Simulation summary

compound  symmetry  system  theory  result
cubic ZrN  Fm3̄m, cubic  C at an interstitial site, most stable site, C takes a site of N and pushes that atom out, C next to 1 N, host N displaced off the lattice sites  r2SCAN meta-GGA  d_min(C-N) 1.44 angstrom; C offset from the closest perfect-lattice N position (a vacancy) 0.00 angstrom
TaN  P-6m2  C migration by the interstitial mechanism, at rest C takes a site of N and pushes that atom out, at the highest saddle for diffusion within the (001) plane, C next to 3 N and 6 Ta  r2SCAN meta-GGA  d_min(C-N) 1.87 angstrom; d_min(C-Ta) 2.08 angstrom; separation of the carbon atom from the closest ideal C-neighboring nitrogen lattice site 1.57 angstrom; C jump distance 1.73 angstrom